First-principles data

When a (021)-oriented AsGa3Ge2Mo3 surface (space group C2, #5) is calculated with r2SCAN+rVV10, the surface energy is 1.89 J/m².
We ran r2SCAN meta-GGA on Ge2N4PoTeZr12 (space group Pmm2, #25) and found that its shear modulus is 80 GPa and its Young's modulus is 202 GPa.